Calculated properties

Q: What does transition-state theory on r2SCAN+rVV10 give for the reaction Ru(EtCp)2 → C14H17Ru* + H* (by C-H scission; Ru(EtCp)2 = bis(ethylcyclopentadienyl)ruthenium) at a full inhibitor layer of acetylacetone (enol) (bound by Hacac → C5H7O2* + ½ H2; 2.5 per nm²) on bare Ru(0001) (1.57 nm² cell, gas at 10 Pa) (remark: not checked against measurements; assumes that the H is carried off; from a constrained structure, not a true saddle; the inhibitors move aside, over an unknown barrier; with estimated vibrations)?
A: The log10 of the net rate per site in s⁻¹, ignoring competing reactions (150 °C) is 1.0, the log10 of the net rate per site in s⁻¹, ignoring competing reactions (250 °C) is 0.5 and the log10 of the net rate per site in s⁻¹, ignoring competing reactions (350 °C) is 0.2.

Task: estimate the DD-PBE0 on HSE06 geometries result for the vacancy-vacancy pair (VZn–VO) in indium gallium zinc oxide (InGaZnO<sub>4</sub>) in P2/m, #10 (Ga and Zn ordered in rows, charge +1, spin 1/2, on the O site with 2 Ga and 2 Zn at a mean 1.99 Å, about C1 symmetry, nucleus: In with 6 O at 2.13 to 2.23 Å, 2.22 Å from the atom with the most spin) (remark: the isotropic part lacks core polarization).
Answer: isotropic ¹¹⁵In hyperfine coupling a -161 MHz and axial ¹¹⁵In hyperfine coupling b (A∥ = a + 2b) 1.16 MHz

Q: What does r2SCAN meta-GGA give for Cl incorporated on the O sublattice (ClO) in baddeleyite (ZrO<sub>2</sub>) (defect charge -1, O site with CN = 3, host d(O–Zr) = 2.05–2.16 Å)?
A: The Bader charge of Zr (one atom 2.4 Å from the defect's centre, the lower in value of 2 sorts there) is 2.31 e, the Bader charge of Zr (one atom 2.4 Å from the defect's centre, the higher in value of 2 sorts there) is 2.59 e, the Bader charge of Zr (one atom 2.6 Å from the defect's centre) is 2.60 e, the Bader charge of O (one atom 2.6 Å from the defect's centre) is -1.30 e, the Bader charge of O (one atom 2.7 Å from the defect's centre, the lower in value of 2 sorts there) is -1.36 e and the Bader charge of O (one atom 2.7 Å from the defect's centre, the higher in value of 2 sorts there) is -1.30 e.

Q: What does r2SCAN on r2SCAN+rVV10 geometries give for a C atom (bonded to 2 O and C) of intact adsorbed EtCOOH on bare Ir(111) (coverage 0.98 per nm²)?
A: The Bader charge of C (ground state) is 1.57 e, the Bader charge of C (with the core hole, counting its charge) is 0.36 e and the adsorbate's gain of Bader electrons with the core hole (which overstates the charge transfer) is 0.85.

Q: What does DD-PBE0 on HSE06 geometries give for the Mg-C pair (MgSi–CO) in alpha-quartz SiO<sub>2</sub> in P3<sub>2</sub>21, #154 (q = -1, S = 1/2, approximately C1 symmetry)?
A: The net spin on all the C atoms is 0.77 electrons, the net spin on all the Mg atoms is 0.00 electrons, the net spin on all the O atoms is 0.16 electrons and the net spin on all the Si atoms is 0.07 electrons.

Q: What does HSE06 hybrid DFT give for the H-Mg pair (H<sub>i</sub>–Mg<sub>Al</sub>) in corundum (Al<sub>2</sub>O<sub>3</sub>) (charge +2, spin 1, about C1 symmetry, nucleus: H with 1 O at 0.99 Å, part of the defect, 2.9 Å from the atom with the most spin)?
A: The principal ¹H hyperfine value (smallest in size) is -1.50 MHz, the principal ¹H hyperfine value (middle in size) is -3.63 MHz and the principal ¹H hyperfine value (largest in size) is 4.31 MHz.

Q: What does r2SCAN on HSE06 geometries give for the H-O pair (H<sub>i</sub>–O<sub>C</sub>) in 4H-SiC (4H polytype, charge 0, spin 1/2, on the quasi-cubic site of C, about C1 symmetry, nucleus: Si with 4 C at 1.88 to 1.89 Å, 3.05 Å from the atom with the most spin) (remark: this charge is never the stable one; rough, as it's sensitive to the k-mesh; the isotropic part lacks core polarization)?
A: The isotropic ²⁹Si hyperfine coupling a is -33.6 MHz and the axial ²⁹Si hyperfine coupling b (A∥ = a + 2b) is -0.72 MHz.

Q: What does transition-state theory on rev-vdW-DF2//r2SCAN+rVV10 give for the reaction N-H* + MoOF4 → N-MoOF3* + HF at a full inhibitor layer of acetic acid (bound by AcOH + NH2* → C2H3O2* + NH3; 4.3 per nm²) on amorphous Si<sub>3</sub>N<sub>4</sub> surface with 4.3 NH<sub>2</sub> nm⁻² and 4.3 NH nm⁻² (1.16 nm² periodic slab, gas held at 10 Pa) (remark: not checked against measurements; a structure isn't fully relaxed; from a constrained structure, not a true saddle; its edge-sharing tetrahedra may be unusually reactive; one patch of a glass that a learned potential made; the slab has a lower form; with estimated vibrations)?
A: The log10 of the net rate per site in s⁻¹, ignoring competing reactions (250 °C) is -2.1, the log10 of the net rate per site in s⁻¹, ignoring competing reactions (400 °C) is -1.4 and the log10 of the net rate per site in s⁻¹, ignoring competing reactions (550 °C) is -0.9.

Q: What does r2SCAN meta-GGA give for Cl at the Σ9 (114)[1-10] symmetric tilt grain boundary in bcc Mo (one solute atom per 0.84 nm²) (remark: this method missed its lab check)?
A: The segregation energy from a substitutional site in bulk Mo (negative if bound) (most stable site) is -2.60 eV.

Q: What does r2SCAN+rVV10 give for the reaction BH3(g) → BH2* + H* (dissociative adsorption) at neighbouring atoms of two dimers in one row (bare Si and bare Si) on clean Si(001)-2×1 (2.36 nm² cell)?
A: The zero-point correction to the adsorption energy before reaction is 0.10 eV.

Q: What does r2SCAN meta-GGA give for a freestanding 0.9 nm thick membrane with (010) surface orientation, made of titanium silicide (TiSi<sub>2</sub>) in Cmcm, #63 (6 atomic layers thick, terminated on each side by Si 1.99 Å above the next Ti plane before relaxation, current in the [001] direction at 300 K) (remark: not checked against measurements)?
A: The ballistic conductance per width is 9.26 G₀/nm, the ballistic conductance per cross-sectional area is 0.795 ×10¹⁵ S/m², the ratio to the bulk's ballistic conductance per area is 2.12 and the ratio to the bulk's conductivity (at the same constant relaxation time) is 1.78.

Task: estimate the r2SCAN meta-GGA result for an In atom (bonded to 7 O; 3.69 Å from the defect) at an O vacancy holding one H (charge +1; as H on metal; the missing O was bonded to 2 In and 2 Zn; nearest metals Zn at 1.8 Å, Zn at 1.9 Å, In at 2.0 Å, In at 2.6 Å and In at 3.7 Å) in amorphous In-Ga-Zn oxide (In:Ga:Zn = 4:2:3) (remark: not checked against measurements; a learned potential made the glass; without the cell's charged background, about 0.2 eV higher per unit of positive charge; with the core hole its sign may differ).
Answer: initial-state In 1s binding-energy shift (relative to its element's mean in the defect-free film) 0.70 eV and initial-state In 1s binding-energy shift (relative to the same atom without the defect) 0.00 eV